Computed values

Pd2B in Pnnm was studied in r2SCAN, where its lowest optical phonon at the zone centre (negative if imaginary) equals 94.42 cm⁻¹.
Li2GaAlSe4 in I-42m was studied in PBEsol+D3(BJ), where its lowest optical phonon at the zone centre (negative if imaginary) equals 75.61 cm⁻¹.
Within r2SCAN, Cd4MgSe2Te3 in R3m is found to have a lowest optical phonon at the zone centre (negative if imaginary) of 22.20 cm⁻¹, a mean lattice thermal conductivity at 300 K of 3.886 W/(m K), a lattice thermal conductivity across the c axis at 300 K of 4.313 W/(m K) and a mean lattice thermal conductivity at 300 K with a single isotope of each element of 3.952 W/(m K).
Within PBEsol, NaCuSe in P63/mmc is found to have a lowest optical phonon at the zone centre (negative if imaginary) of 43.29 cm⁻¹.
Within r2SCAN, SrPbTeO6 in P312 (under +4.5% shear between [0001] and [11-20]) is found to have a lowest optical phonon at the zone centre (negative if imaginary) of 87.81 cm⁻¹, a mean electronic relative permittivity of 3.625 and a long-wavelength refractive index (mean over directions) of 1.904.
Within LDA, Au3Zn in P4/mmm is found to have a lowest optical phonon at the zone centre (negative if imaginary) of 64.74 cm⁻¹.
Within r2SCAN, Ti2Rh2BiAs in P-4m2 is found to have a lowest optical phonon at the zone centre (negative if imaginary) of 94.19 cm⁻¹.
Within PET-OMat-S+D3(BJ) (machine-learned potential), Sn3Pt2S8Se2 in P3m1 (-1.5% axial strain along [11-20] at fixed cross-section) is found to have a lowest optical phonon at the zone centre (negative if imaginary) of 18.22 cm⁻¹.
Within BLYP, BaLiSi in P6_3/mmc is found to have a lowest optical phonon at the zone centre (negative if imaginary) of 55.52 cm⁻¹.
Within PBEsol, Cu2ZnSiS4 in Pc (+1% uniaxial strain along [100]) is found to have a lowest optical phonon at the zone centre (negative if imaginary) of 68.21 cm⁻¹, a mean electronic relative permittivity of 7.775 and a long-wavelength refractive index (mean over directions) of 2.788.
Within PBEsol, SrPdSi in P6_3/mmc is found to have a lowest optical phonon at the zone centre (negative if imaginary) of 67.13 cm⁻¹.
Within r2SCAN, wurtzite CdSe (under uniaxial strain of +1.5% in the [11-20] direction) is found to have a lowest optical phonon at the zone centre (negative if imaginary) of 33.97 cm⁻¹.
VNO2F6 in Cmmm (at 2 GPa) was studied in optPBE-vdW, where its lowest optical phonon at the zone centre (negative if imaginary) equals 12.01 cm⁻¹.
Within HSE06, Sc4S in R-3m (at 2 gigapascals) is found to have a lowest optical phonon at the zone centre (negative if imaginary) of 87.26 cm⁻¹.
Rb3K3TeS2Se3 in R3 (+0.75% uniaxial strain along [1-100]) was studied in HSE06, where its lowest optical phonon at the zone centre (negative if imaginary) equals 41.08 cm⁻¹.
ScNbO4 in C2/m was studied in PBEsol, where its lowest optical phonon at the zone centre (negative if imaginary) equals 82.60 cm⁻¹, its mean electronic relative permittivity equals 4.663 and its long-wavelength refractive index (mean over directions) equals 2.159.
SrCaAu2Zn in Imm2 (+2% uniaxial strain along [001], other dimensions held) was studied in PET-MAD-S 1.6 (machine-learned potential), where its lowest optical phonon at the zone centre (negative if imaginary) equals 52.44 cm⁻¹.
PdIn2 in I4/mcm (biaxially strained by -0.8% in the (100) plane) was studied in HSE06, where its lowest optical phonon at the zone centre (negative if imaginary) equals 75.39 cm⁻¹.
Within PBEsol, Cs2CaI4 in I4/mmm is found to have a lowest optical phonon at the zone centre (negative if imaginary) of 13.28 cm⁻¹, a mean electronic relative permittivity of 3.250, a long-wavelength refractive index (mean over directions) of 1.803 and a birefringence (extraordinary less ordinary index) of -0.011.
Within HSE06, KBr2 in C2/m (+1.5% biaxial strain in the (100) plane) is found to have a lowest optical phonon at the zone centre (negative if imaginary) of 27.89 cm⁻¹.
MgPb3Se3Te in R3m was studied in PBEsol, where its lowest optical phonon at the zone centre (negative if imaginary) equals 31.81 cm⁻¹, its mean electronic relative permittivity equals 12.16 and its long-wavelength refractive index (mean over directions) equals 3.488.
Within PBEsol, Ga3P2Sb in I-4m2 (at 1.5 GPa) is found to have a lowest optical phonon at the zone centre (negative if imaginary) of 58.18 cm⁻¹, a mean lattice thermal conductivity at 300 K of 22.80 W/(m K), a lattice thermal conductivity across the c axis at 300 K of 26.24 W/(m K) and a mean lattice thermal conductivity at 300 K with a single isotope of each element of 23.66 W/(m K).
vulcanite CuTe in Pmmn (+1.5% biaxial strain in the (001) plane) was studied in rVV10, where its lowest optical phonon at the zone centre (negative if imaginary) equals 66.80 cm⁻¹.
Within PET-MAD-S 1.6 (machine-learned potential), SrGa4 in I4/mmm is found to have a lowest optical phonon at the zone centre (negative if imaginary) of 50.18 cm⁻¹.
Within PBEsol, TaNbPd2 in P4/mmm is found to have a lowest optical phonon at the zone centre (negative if imaginary) of 101.6 cm⁻¹, a resistivity from phonons at 300 K (in the basal plane) of 15.14 μΩ cm, a resistivity from phonons at 300 K (along c) of 12.13 μΩ cm, an electron-phonon coupling constant λ of 0.501 and an electrons' mean free path at 300 K of 5.875 nm.
Within PBEsol, NiFe2ZnN in P4/mmm is found to have a lowest optical phonon at the zone centre (negative if imaginary) of 146.6 cm⁻¹.
TiPt2Ag in I4/mmm was studied in r2SCAN, where its lowest optical phonon at the zone centre (negative if imaginary) equals 116.8 cm⁻¹, its resistivity from phonons at 300 K (in the basal plane) equals 14.94 μΩ cm, its resistivity from phonons at 300 K (along c) equals 6.567 μΩ cm, its electron-phonon coupling constant λ equals 0.177 and its electrons' mean free path at 300 K equals 13.06 nm.
Within PBEsol, HfBC in P6_3/mmc is found to have a lowest optical phonon at the zone centre (negative if imaginary) of 76.16 cm⁻¹, a resistivity from phonons at 300 K (in the basal plane) of 21.13 μΩ cm, a resistivity from phonons at 300 K (along c) of 19.79 μΩ cm, an electron-phonon coupling constant λ of 1.114 and an electrons' mean free path at 300 K of 3.834 nm.
Within PBEsol, NbRu2Al in Fm-3m (under uniaxial strain of -0.8% in the [001] direction) is found to have a lowest optical phonon at the zone centre (negative if imaginary) of 203.4 cm⁻¹.
Mg3SnO in Pm-3m was studied in LDA, where its lowest optical phonon at the zone centre (negative if imaginary) equals 161.2 cm⁻¹.
FrCs3I4 in Cmmm was studied in r2SCAN+D3(BJ)-ATM, where its lowest optical phonon at the zone centre (negative if imaginary) equals 16.81 cm⁻¹, its mean electronic relative permittivity equals 2.678 and its long-wavelength refractive index (mean over directions) equals 1.637.
RbCd4P2As in R-3m was studied in BEEF-vdW, where its lowest optical phonon at the zone centre (negative if imaginary) equals 34.32 cm⁻¹.